DFT-HSE06 predicts that substitutional erbium on the zirconium site (ErZr) in Pb2ZrTiO6 in R3m, rhombohedral (remark: this charge state isn't settled) has a shortest Er–O bond length, q = +3 of 2.14 Å, a displacement of Er from the lattice site in charge state +3 of 0.24 Å, a shortest Er–O bond length, q = -1 of 2.13 Å and a displacement of Er from the lattice site in charge state -1 of 0.14 Å.